With transition-state theory on r2SCAN+rVV10, we obtain for bis(cyclopentadienyl)dimethylhafnium adsorbed on a full inhibitor layer of butylphosphonic acid (bound by BuPO3H2 + OH* → PC4H10O3* + H2O; 3.4 per nm²) on amorphous SiO2 with 4.1 OH/nm² (1.45 nm² supercell) (remark: not checked against measurements; one patch of a glass that a learned potential made; the slab has a lower form; with estimated vibrations) an Arrhenius activation energy for molecular desorption (250 °C) of 0.61 eV, a log10 of the desorption prefactor of the molecularly adsorbed species in s⁻¹ at 250 °C of 17.8, a 150 °C rate constant for desorption as the intact molecule, as log10(k/s⁻¹) of 10.5, a 250 °C rate constant for desorption as the intact molecule, as log10(k/s⁻¹) of 11.9 and a 350 °C rate constant for desorption as the intact molecule, as log10(k/s⁻¹) of 12.8.